| crystal | symmetry | system | method | remark | result |
|---|---|---|---|---|---|
| MgPbSeTe | P3m1, no. 156 | - | DFT (PBE) | - | lowest ω_opt(Γ) (< 0 if imaginary) 30.11 cm^-1; relative permittivity εr (electronic contribution, averaged over directions) 6.851; polarization-averaged long-wavelength refractive index 2.617 |
| ordered AlP₀.₂₅Sb₀.₇₅ | Cm, no. 8 | - | r2SCAN meta-GGA | - | computed direct band gap 0.817 eV |
| Au₇Zn | P2/m, no. 10 | +1.5% uniaxial strain along [010] | DFT (PBEsol) | - | lattice constant a 4.881 Å; lattice parameter b 2.964 Å; unit-cell edge length c 9.437 Å; mass density 17.95 g/cm3; ⟨dNN⟩ 2.798 Å; minimum first-shell distance around Zn 2.741 Å |
| Ge2PBr | - | sheet, +2.4% biaxial strain in its plane | DFT (PBE) | - | energy difference ΔE with respect to the unstrained lattice 5.601 meV/atom; avg. in-plane σ2D (tension > 0) 1.620 N/m |
| ordered Hf₀.₅Zr₀.₅S₂ | P2/m, no. 10 | -1% biaxial strain in the (100) plane | PBE+D3(BJ) | doubtful | electron effective mass 0.50 mₑ |
| HfMoO5 | Pm | +3% uniaxial strain along [100], other dimensions held | PBE0@PBE | - | computed direct band gap 3.748 eV |
| CoNi₃Pt₄Si₈ | Pm, no. 6 | +0.8% uniaxial strain along [001] | DFT (PBE) | - | volume 13.8 Å3/atom |
| CsCaHfNbO6 | F-43m | - | GW (G0W0@PBE) | - | computed direct band gap 3.803 eV |